According to PET-MAD-S 1.6 (machine-learned potential), a (101)-oriented surface of Ta-W-Ru compound Ta3WRu2 in P4/mmm (9.0 Å slab) has a specific surface energy of 3.2 J/m2.

At the r2SCAN meta-GGA level, Zr substituting for Ti (4-fold site) in Ti8C5 in R-3m (3.12% Zr) shows an electronic density of states near the Fermi level (within about 0.4 eV) of 0.473 states/eV per atom.

At the HSE06 hybrid DFT level, the (100) surface of ZrNi2Si2 in I4/mmm (11.2 Å film) shows a WF of 4.6 eV.

According to vdW-DF3-opt1, the (110) surface of MgPd2Zn in P4/mmm (8.3 Å film) (remark: doubtful) has an electronic density of states near the Fermi level (within about 0.2 eV) of 0.350 states/eV per atom.

At the DFT-LDA level, a neutral H interstitial in Ba3Nb4O12 in Im-3m (38-atom cell, from the pure elements) (remark: doubtful: it includes the strain energy of another functional's geometry) shows a ΔEf of 0.3 eV.

According to DFT (PBEsol), a (11-20)-oriented surface of La-Co compound LaCo2 in P6/mmm (5.8 Å slab) has a magnetic moment per atom of 0.8 μB per atom.

According to r2SCAN-L, CdHgZnS3 in Pmm2 has a computed largest gap near EF of 0.872 eV and a computed energy gap between occupied and unoccupied states of 0.872 eV.

According to DFT (PBEsol), a (11-20)-oriented surface of ScS (scandium sulfide) in P63/mmc (5.4 Å slab) has a specific surface energy of 1.2 J/m2.

At the DFT (PBEsol) level, a neutral Te-on-Pd antisite (site 1 of 2) in Pd3AuTe8 in C2/m (36-atom cell) shows an electronic density of states near the Fermi level (within about 0.4 eV) of 0.482 states/eV per atom.

At the DFT (PBEsol) level, a (100)-oriented surface of FeNbGe2 (iron niobium germanide) in P4/nmm (7.2 Å slab) shows a WF of 4.4 eV.

According to r2SCAN meta-GGA, CdIn11Al4Sb16 (cadmium indium aluminum antimonide) in I-4 has a computed largest gap near EF of 0.505 eV and a computed energy gap between occupied and unoccupied states of 0.000 eV.

According to rVV10, a neutral sulfur vacancy (site 3 of 4) in TaTi2SnS8 (tantalum titanium tin sulfide) in C2/m (24-site supercell) has an electronic density of states near the Fermi level (within about 0.4 eV) of 0.448 states/eV per atom.

According to r2SCAN+rVV10, Pb2Sn2Se3Te in Amm2 has a me* of 0.23 m₀.

According to r2SCAN meta-GGA, Ru substituting for Cu in Cu2HgSiS4 in Pmn21 (1 in 8) has a lattice parameter along the a axis of 7.625 Å, a b-axis lattice constant of 6.477 Å, a lattice constant c of 6.290 Å, an average distance from the dopant site to its 4 nearest neighbors of 2.385 Å and an atomic volume change ΔΩ/Ω0 of 1.058 %.

According to r2SCAN meta-GGA, a neutral gallium vacancy (site 4 of 6) in InGa6AlP8 (indium gallium aluminum phosphide) in P1 (pure-element reservoirs, 32-atom supercell) has a ΔEf of 3.0 eV.

At the HSE06 hybrid DFT level, a (001) film of Pb2RuBiO6 (about 8 Å thick (on the ordered crystal's own axes), with Sr for the outermost Pb) shows a magnetic moment per atom of 0.3 μB per atom.

According to r2SCAN meta-GGA, a (110)-oriented surface of Mg-Sc-Zn compound Mg2ScZn in P4mm (13.3 Å slab) has a WF of 3.6 eV.

According to BEEF-vdW, a neutral tin vacancy in Zr-Pd-Sn compound ZrPdSn in P63/mmc (36-site supercell) has an electronic density of states near the Fermi level (within about 0.4 eV) of 0.551 states/eV per atom.

According to MACE-MPA-0 (machine-learned potential), neutral antisite germanium on the aluminum sublattice in Y3IrAl3SnGe in P3 (pure-element reservoirs, 27-atom supercell) has a ΔEf of 0.5 eV.

At the DFT-LDA level, a (001)-oriented surface of Au-Cu-In compound AuCu3In in Imma (19.1 Å slab) shows a WF of 4.5 eV.

At the r2SCAN+D3(BJ) level, TaSe3 (tantalum selenide) in P21/m shows an electronic density of states near the Fermi level (within about 0.4 eV) of 0.171 states/eV per atom.

At the r2SCAN+D3(BJ)-ATM level, Ag5Te2Se in C2/c shows a V/N of 25 Å^3/atom.

At the HSE06 hybrid DFT level, a neutral silicon vacancy (site 3 of 3) in GeSi2 in Fmmm (60-site supercell) shows a computed largest gap near EF of 0.221 eV and a computed energy gap between occupied and unoccupied states of 0.000 eV.

According to r2SCAN meta-GGA, a (110)-oriented surface of MnFeS3 (manganese iron sulfide) in P21/m (11.2 Å slab) (remark: doubtful) has a WF of 4.3 eV.